Crystal  Space group  Theory  Remark  Highest phonon wavenumber at q = 0 (without LO–TO splitting) [cm^-1]
BaNb$_2$O$_6$Sr  P4/mmm, no. 123  GGA-PBE  without LO-TO splitting  633